[hybrid DFT (HSE06)] Au₅Si₃ (space group P4/mmm): calculated energy band gap = 0.00 eV
[DFT (r2SCAN)] V2Pd3 (space group I4/mmm), +1.5% uniaxial strain along [110]: average lateral strain = -0.586 %